Within rev-vdW-DF2, a 2D slab of 2H-MoTe2 (space group P63/mmc) (3 ML) (remark: doubtful) is found to have a hole mass (harmonic mean over directions) of 1.964 m_e.
The (110) facet of tetragonal SiS2 (t_film = 13.6 Å) was studied in DFT-PBEsol, where its mean distance to the nearest neighbour equals 2.100 Å, its distance between the film's outermost nuclei equals 13.24 Å and its shortest distance between two atoms equals 1.947 Å.
Within PBEsol+D3(BJ), the (100) facet of Ag2GeS3 (space group Cmc21) (t_film = 17.5 Å) (remark: doubtful: it includes the strain energy of another functional's geometry) is found to have a surface energy of 0.45 J/m².
Within DFT-PBE, the (11-20) facet of Cs4PBr (space group R-3m) (t_film = 6.2 Å) is found to have an ionization potential of 1.80 eV.